[r²SCAN] 4H-silicon carbide, defect pair of a P-for-Si substitution and a Mg-for-Si substitution (PSi–MgSi), 4H polytype, charge -1, on the Si site with 4 C at 1.88 to 1.89 Å, atom: Mg with 4 C at 2.07 to 2.11 Å, part of the defect: Bader charge of Mg (ground state) = 1.56 e
[r²SCAN] hafnium diboride (P6/mmm), Mg diffusion by exchange with a vacancy, on Hf's site, paired with a vacancy of Hf: Bader charge of Mg (in the lowest state) = 1.69 e, magnetic moment of Mg (in the lowest state) = 0 μB, relaxation volume (in the lowest state) = -3.7 Å³, shortest Mg-B distance (in the lowest state) = 2.49 Å, shortest Mg-Hf distance (in the lowest state) = 3.12 Å
[r²SCAN] purple plague (Fm-3m), Mg diffusion by exchange with a vacancy, on Al's site, paired with a vacancy of Al: Bader charge of Mg (at the transition state) = 1.58 e, magnetic moment of Mg (at the transition state) = 0 μB, relaxation volume (at the transition state) = 6.2 Å³, shortest Mg-Au distance (at the transition state) = 2.67 Å, shortest Mg-Al distance (at the transition state) = 3.02 Å
[r²SCAN] an extra Mg atom in amorphous ZrO2, charge +2, mean over cells (remark: a learned potential made the glass): Bader charge of Mg (at the start of migration) = 1.76 e, net spin moment (at the start of migration) = 0.0 μB, distance from Mg to its nearest atom (at the start of migration) = 1.99 Å, strain energy of the glass (at the start of migration) = 2.14 eV
[r²SCAN] an extra Mg atom in amorphous Ta3N5, charge +2, mean over cells' lowest sites (remark: a learned potential made the glass): Bader charge of Mg = 1.73 e, net spin moment = 0.0 μB